amorphous Ge33In11Te56 by r2SCAN+rVV10 (remark: a learned potential made the glass) => isochoric specific heat capacity from harmonic phonons at 100 K 0.185 J/(g K), isochoric specific heat capacity from harmonic phonons at 150 K 0.207 J/(g K), isochoric specific heat capacity from harmonic phonons at 200 K 0.217 J/(g K), isochoric specific heat capacity from harmonic phonons at 250 K 0.222 J/(g K), isochoric specific heat capacity from harmonic phonons at 300 K 0.224 J/(g K), isochoric specific heat capacity from harmonic phonons at 400 K 0.227 J/(g K)
a-(SnO2)0.77(GeO2)0.23 by r2SCAN+rVV10 (remark: a learned potential made the glass) => isochoric specific heat capacity from harmonic phonons at 100 K 0.164 J/(g K), isochoric specific heat capacity from harmonic phonons at 150 K 0.245 J/(g K), isochoric specific heat capacity from harmonic phonons at 200 K 0.309 J/(g K), isochoric specific heat capacity from harmonic phonons at 250 K 0.359 J/(g K), isochoric specific heat capacity from harmonic phonons at 300 K 0.395 J/(g K), isochoric specific heat capacity from harmonic phonons at 400 K 0.444 J/(g K)
a-(SnO2)0.56(ZnO)0.297(Al2O3)0.103(In2O3)0.04 by r2SCAN+rVV10 (remark: a learned potential made the glass) => isochoric specific heat capacity from harmonic phonons at 500 K 0.508 J/(g K), isochoric specific heat capacity from harmonic phonons at 600 K 0.526 J/(g K)
amorphous Fe57Ni14Si7B22 alloy (at.%) by DFT (r2SCAN) (remark: a learned potential made the glass) => isochoric specific heat capacity from harmonic phonons at 100 K 0.230 J/(g K), isochoric specific heat capacity from harmonic phonons at 150 K 0.336 J/(g K), isochoric specific heat capacity from harmonic phonons at 200 K 0.403 J/(g K), isochoric specific heat capacity from harmonic phonons at 250 K 0.446 J/(g K), isochoric specific heat capacity from harmonic phonons at 300 K 0.475 J/(g K), isochoric specific heat capacity from harmonic phonons at 400 K 0.508 J/(g K)
amorphous Al45Y30Si25 oxide by r2SCAN+rVV10 (remark: a learned potential made the glass) => isochoric specific heat capacity from harmonic phonons at 100 K 0.220 J/(g K), isochoric specific heat capacity from harmonic phonons at 150 K 0.350 J/(g K), isochoric specific heat capacity from harmonic phonons at 200 K 0.458 J/(g K), isochoric specific heat capacity from harmonic phonons at 250 K 0.543 J/(g K), isochoric specific heat capacity from harmonic phonons at 300 K 0.611 J/(g K), isochoric specific heat capacity from harmonic phonons at 400 K 0.706 J/(g K)
amorphous Al76Zr19Ti5 oxide by r2SCAN+rVV10 (remark: a learned potential made the glass) => isochoric specific heat capacity from harmonic phonons at 500 K 0.836 J/(g K), isochoric specific heat capacity from harmonic phonons at 600 K 0.877 J/(g K)
a-HfAlZrOxNy (Hf:Al:Zr = 77:15:8, O:N = 58:42) by r2SCAN+rVV10 (remark: a learned potential made the glass) => isochoric specific heat capacity from harmonic phonons at 100 K 0.116 J/(g K), isochoric specific heat capacity from harmonic phonons at 150 K 0.171 J/(g K), isochoric specific heat capacity from harmonic phonons at 200 K 0.216 J/(g K), isochoric specific heat capacity from harmonic phonons at 250 K 0.251 J/(g K), isochoric specific heat capacity from harmonic phonons at 300 K 0.277 J/(g K), isochoric specific heat capacity from harmonic phonons at 400 K 0.311 J/(g K)
a-Si0.73Mg0.27O0.342N0.925 by r2SCAN+rVV10 (remark: a learned potential made the glass) => isochoric specific heat capacity from harmonic phonons at 100 K 0.207 J/(g K), isochoric specific heat capacity from harmonic phonons at 150 K 0.369 J/(g K), isochoric specific heat capacity from harmonic phonons at 200 K 0.514 J/(g K), isochoric specific heat capacity from harmonic phonons at 250 K 0.638 J/(g K), isochoric specific heat capacity from harmonic phonons at 300 K 0.740 J/(g K), isochoric specific heat capacity from harmonic phonons at 400 K 0.890 J/(g K)
amorphous In13Se87 by r2SCAN+rVV10 (remark: a learned potential made the glass) => isochoric specific heat capacity from harmonic phonons at 500 K 0.294 J/(g K), isochoric specific heat capacity from harmonic phonons at 600 K 0.295 J/(g K)
amorphous Si58Mg42 oxynitride with 26% N by r2SCAN+rVV10 (remark: a learned potential made the glass) => isochoric specific heat capacity from harmonic phonons at 100 K 0.252 J/(g K), isochoric specific heat capacity from harmonic phonons at 150 K 0.424 J/(g K), isochoric specific heat capacity from harmonic phonons at 200 K 0.569 J/(g K), isochoric specific heat capacity from harmonic phonons at 250 K 0.687 J/(g K), isochoric specific heat capacity from harmonic phonons at 300 K 0.783 J/(g K), isochoric specific heat capacity from harmonic phonons at 400 K 0.922 J/(g K)
amorphous Si94Y6 oxynitride with 48% N by r2SCAN+rVV10 (remark: a learned potential made the glass) => isochoric specific heat capacity from harmonic phonons at 500 K 0.904 J/(g K), isochoric specific heat capacity from harmonic phonons at 600 K 0.967 J/(g K)
a-Zr0.79La0.21O1.599N0.198 by r2SCAN+rVV10 (remark: a learned potential made the glass) => isochoric specific heat capacity from harmonic phonons at 100 K 0.174 J/(g K), isochoric specific heat capacity from harmonic phonons at 150 K 0.265 J/(g K), isochoric specific heat capacity from harmonic phonons at 200 K 0.334 J/(g K), isochoric specific heat capacity from harmonic phonons at 250 K 0.384 J/(g K), isochoric specific heat capacity from harmonic phonons at 300 K 0.419 J/(g K), isochoric specific heat capacity from harmonic phonons at 400 K 0.463 J/(g K)
a-Si0.68Ca0.32O1.16N0.347 by r2SCAN+rVV10 (remark: a learned potential made the glass) => isochoric specific heat capacity from harmonic phonons at 100 K 0.263 J/(g K), isochoric specific heat capacity from harmonic phonons at 150 K 0.414 J/(g K), isochoric specific heat capacity from harmonic phonons at 200 K 0.537 J/(g K), isochoric specific heat capacity from harmonic phonons at 250 K 0.637 J/(g K), isochoric specific heat capacity from harmonic phonons at 300 K 0.719 J/(g K), isochoric specific heat capacity from harmonic phonons at 400 K 0.840 J/(g K)
amorphous Mo54B40P6 by DFT (r2SCAN) (remark: a learned potential made the glass) => isochoric specific heat capacity from harmonic phonons at 500 K 0.389 J/(g K), isochoric specific heat capacity from harmonic phonons at 600 K 0.400 J/(g K)
amorphous As38Se36Te26 by r2SCAN+rVV10 (remark: a learned potential made the glass) => isochoric specific heat capacity from harmonic phonons at 500 K 0.272 J/(g K), isochoric specific heat capacity from harmonic phonons at 600 K 0.274 J/(g K)
a-Ge20As40Te40 (at.%) by r2SCAN+rVV10 (remark: a learned potential made the glass) => isochoric specific heat capacity from harmonic phonons at 500 K 0.257 J/(g K), isochoric specific heat capacity from harmonic phonons at 600 K 0.258 J/(g K)
a-(ZrO2)0.444(HfO2)0.321(Nb2O5)0.142(Al2O3)0.093 by r2SCAN+rVV10 (remark: a learned potential made the glass) => isochoric specific heat capacity from harmonic phonons at 100 K 0.155 J/(g K), isochoric specific heat capacity from harmonic phonons at 150 K 0.243 J/(g K), isochoric specific heat capacity from harmonic phonons at 200 K 0.313 J/(g K), isochoric specific heat capacity from harmonic phonons at 250 K 0.367 J/(g K), isochoric specific heat capacity from harmonic phonons at 300 K 0.406 J/(g K), isochoric specific heat capacity from harmonic phonons at 400 K 0.457 J/(g K)
amorphous Hf49Ti29Al22 oxide by r2SCAN+rVV10 (remark: a learned potential made the glass) => isochoric specific heat capacity from harmonic phonons at 100 K 0.141 J/(g K), isochoric specific heat capacity from harmonic phonons at 150 K 0.222 J/(g K), isochoric specific heat capacity from harmonic phonons at 200 K 0.289 J/(g K), isochoric specific heat capacity from harmonic phonons at 250 K 0.341 J/(g K), isochoric specific heat capacity from harmonic phonons at 300 K 0.379 J/(g K), isochoric specific heat capacity from harmonic phonons at 400 K 0.430 J/(g K)
amorphous Sb34Ge5Se56S5 by r2SCAN+rVV10 (remark: a learned potential made the glass) => isochoric specific heat capacity from harmonic phonons at 500 K 0.270 J/(g K), isochoric specific heat capacity from harmonic phonons at 600 K 0.272 J/(g K)
a-As40Te34Se26 (at.%) by r2SCAN+rVV10 (remark: a learned potential made the glass) => isochoric specific heat capacity from harmonic phonons at 100 K 0.199 J/(g K), isochoric specific heat capacity from harmonic phonons at 150 K 0.230 J/(g K), isochoric specific heat capacity from harmonic phonons at 200 K 0.244 J/(g K), isochoric specific heat capacity from harmonic phonons at 250 K 0.251 J/(g K), isochoric specific heat capacity from harmonic phonons at 300 K 0.255 J/(g K), isochoric specific heat capacity from harmonic phonons at 400 K 0.260 J/(g K)
a-(HfO2)0.716(ZrO2)0.179(Al2O3)0.053(SiO2)0.053 by r2SCAN+rVV10 (remark: a learned potential made the glass) => isochoric specific heat capacity from harmonic phonons at 100 K 0.126 J/(g K), isochoric specific heat capacity from harmonic phonons at 150 K 0.192 J/(g K), isochoric specific heat capacity from harmonic phonons at 200 K 0.245 J/(g K), isochoric specific heat capacity from harmonic phonons at 250 K 0.285 J/(g K), isochoric specific heat capacity from harmonic phonons at 300 K 0.315 J/(g K), isochoric specific heat capacity from harmonic phonons at 400 K 0.354 J/(g K)
a-Ag24Si10Sb13Se53 (at.%) by r2SCAN+rVV10 (remark: a learned potential made the glass) => isochoric specific heat capacity from harmonic phonons at 100 K 0.210 J/(g K), isochoric specific heat capacity from harmonic phonons at 150 K 0.242 J/(g K), isochoric specific heat capacity from harmonic phonons at 200 K 0.259 J/(g K), isochoric specific heat capacity from harmonic phonons at 250 K 0.268 J/(g K), isochoric specific heat capacity from harmonic phonons at 300 K 0.274 J/(g K), isochoric specific heat capacity from harmonic phonons at 400 K 0.280 J/(g K)
a-(SiO2)0.781(ZrO2)0.177(B2O3)0.042 by r2SCAN+rVV10 (remark: a learned potential made the glass; the cells have voids) => isochoric specific heat capacity from harmonic phonons at 100 K 0.246 J/(g K), isochoric specific heat capacity from harmonic phonons at 150 K 0.378 J/(g K), isochoric specific heat capacity from harmonic phonons at 200 K 0.488 J/(g K), isochoric specific heat capacity from harmonic phonons at 250 K 0.580 J/(g K), isochoric specific heat capacity from harmonic phonons at 300 K 0.656 J/(g K), isochoric specific heat capacity from harmonic phonons at 400 K 0.772 J/(g K)
amorphous Ge40Te45Se15 by r2SCAN+rVV10 (remark: a learned potential made the glass) => isochoric specific heat capacity from harmonic phonons at 500 K 0.250 J/(g K), isochoric specific heat capacity from harmonic phonons at 600 K 0.251 J/(g K)
a-C35Si31H18N16 (density 2.638 g/cm³) by r2SCAN+rVV10 (remark: a learned potential made the glass) => isochoric specific heat capacity from harmonic phonons at 100 K 0.170 J/(g K), isochoric specific heat capacity from harmonic phonons at 150 K 0.337 J/(g K), isochoric specific heat capacity from harmonic phonons at 200 K 0.500 J/(g K), isochoric specific heat capacity from harmonic phonons at 250 K 0.649 J/(g K), isochoric specific heat capacity from harmonic phonons at 300 K 0.779 J/(g K), isochoric specific heat capacity from harmonic phonons at 400 K 0.982 J/(g K)
a-Si37Sb20Te43 (at.%) by r2SCAN+rVV10 (remark: a learned potential made the glass) => isochoric specific heat capacity from harmonic phonons at 100 K 0.178 J/(g K), isochoric specific heat capacity from harmonic phonons at 150 K 0.213 J/(g K), isochoric specific heat capacity from harmonic phonons at 200 K 0.234 J/(g K), isochoric specific heat capacity from harmonic phonons at 250 K 0.247 J/(g K), isochoric specific heat capacity from harmonic phonons at 300 K 0.255 J/(g K), isochoric specific heat capacity from harmonic phonons at 400 K 0.265 J/(g K)
amorphous Fe68B32 alloy (at.%) by DFT (r2SCAN) (remark: a learned potential made the glass) => isochoric specific heat capacity from harmonic phonons at 100 K 0.218 J/(g K), isochoric specific heat capacity from harmonic phonons at 150 K 0.330 J/(g K), isochoric specific heat capacity from harmonic phonons at 200 K 0.405 J/(g K), isochoric specific heat capacity from harmonic phonons at 250 K 0.456 J/(g K), isochoric specific heat capacity from harmonic phonons at 300 K 0.490 J/(g K), isochoric specific heat capacity from harmonic phonons at 400 K 0.532 J/(g K)
amorphous Fe58Zr11Mo5B26 alloy (at.%) by DFT (r2SCAN) (remark: a learned potential made the glass) => isochoric specific heat capacity from harmonic phonons at 500 K 0.466 J/(g K), isochoric specific heat capacity from harmonic phonons at 600 K 0.476 J/(g K)
amorphous Ge30S50Se20 by r2SCAN+rVV10 (remark: a learned potential made the glass) => isochoric specific heat capacity from harmonic phonons at 500 K 0.446 J/(g K), isochoric specific heat capacity from harmonic phonons at 600 K 0.452 J/(g K)
a-Hf0.5La0.39Si0.11O0.775N0.687 by r2SCAN+rVV10 (remark: a learned potential made the glass) => isochoric specific heat capacity from harmonic phonons at 100 K 0.133 J/(g K), isochoric specific heat capacity from harmonic phonons at 150 K 0.187 J/(g K), isochoric specific heat capacity from harmonic phonons at 200 K 0.228 J/(g K), isochoric specific heat capacity from harmonic phonons at 250 K 0.259 J/(g K), isochoric specific heat capacity from harmonic phonons at 300 K 0.281 J/(g K), isochoric specific heat capacity from harmonic phonons at 400 K 0.310 J/(g K)
a-Ge15Te18Se67 (at.%) by r2SCAN+rVV10 (remark: a learned potential made the glass) => isochoric specific heat capacity from harmonic phonons at 500 K 0.282 J/(g K), isochoric specific heat capacity from harmonic phonons at 600 K 0.284 J/(g K)
amorphous Ge23Te48Se29 by r2SCAN+rVV10 (remark: a learned potential made the glass) => isochoric specific heat capacity from harmonic phonons at 100 K 0.186 J/(g K), isochoric specific heat capacity from harmonic phonons at 150 K 0.214 J/(g K), isochoric specific heat capacity from harmonic phonons at 200 K 0.227 J/(g K), isochoric specific heat capacity from harmonic phonons at 250 K 0.234 J/(g K), isochoric specific heat capacity from harmonic phonons at 300 K 0.238 J/(g K), isochoric specific heat capacity from harmonic phonons at 400 K 0.242 J/(g K)